First-principles data

* OsFeCa2O6 (space group Cm, #8): r²SCAN+U bulk modulus 172 GPa
* Pr2CoTiO6 (space group P21/c): r²SCAN+U bulk modulus 171 GPa